DFT results

| Compound | Space group | System | Method | Result |
|---|---|---|---|---|
| orthorhombic LaCoSi2 | Cmcm | - | DFT-r2SCAN | calculated band gap 0.0 eV |
| cubic MgSn4S8 | F-43m | - | DFT-r2SCAN | mass density 4.09 g/cm^3; cohesive energy per atom 3.54 eV per atom; N(E_F) 0.421 per eV per atom |
| monoclinic manganese dioxide | P2/m | compare: structure | LDA against the same structure | ΔE (LDA) relative to the lower-lying structure reported for this attempt 85 meV atom⁻¹ |
| hexagonal Ba3ZrSb2As3 | P63/mcm | - | DFT-r2SCAN | maximum atomic magnetic moment μ_max 0.10 μB; μ_0M_s 0.02 T; magnitude of the spin polarization at the Fermi level 1 %; FM stabilisation energy against the most favourable competing order 3 meV per magnetic atom |